Simulation summary

rev-vdW-DF2 predicts that the elementary step Hf(NH)I2* → Hf(NH)I* + I* at the Hf/N-terminated (100) surface of HfN (remark: the program warned about an electronic state) has a length of the breaking Hf-I bond in the transition state of 3.60 Å, a TS imaginary mode frequency with a frozen slab (absolute value) of 27 1/cm, a net Bader charge of the adsorbate at the transition state of -0.96 e and a ZPE(TS) − ZPE(reactant state) of -0.01 eV.